DFT results

We ran rev-vdW-DF2 on VCl2I2 (space group Cmmm, no. 65) and found that its maximum local spin moment is 1.117 μ_B.
When LaCrO3 (space group R-3c) is calculated with revPBE, the maximum local spin moment is 2.185 μ_B. When LaCrO3 (Pnma) is measured, the ordered moment is 2.45 μB (for Cr, 4.2 K).
We ran PBE on K4Co7Pb2 (space group R-3m, no. 166) and found that its maximum local spin moment is 1.790 μ_B.
We ran PBE+U on Li6Mn2CoO6 (space group C2/c) and found that its maximum local spin moment is 4.480 μ_B.
We ran PBE+U on Sr11Eu3Sn3As12 (space group R3) and found that its maximum local spin moment is 6.740 μ_B.
When KFeV2O7 (space group P2/c) is calculated with PBE+U, the maximum local spin moment is 4.280 μ_B.
When Pd2Ni3Si3As6 (space group I-43m, no. 217) is calculated with PBE, the maximum local spin moment is 0.000 μ_B.
We ran r2SCAN on CdCu3SnSiO8 (space group R3m) and found that its maximum local spin moment is 0.678 μ_B.